Simulation summary

La4RhGe (P2_1/m, monoclinic); DFT-r2SCAN; minimum lanthanum–rhodium bond distance d_min 2.84 angstrom; minimum lanthanum–germanium bond distance d_min 3.13 angstrom
CsNaHgSe (P4/nmm, tetragonal); r2SCAN+rVV10; minimum sodium–selenium bond distance d_min 2.91 angstrom; smallest mercury–mercury separation d_min 3.40 angstrom; minimum cesium–selenium bond distance d_min 3.62 angstrom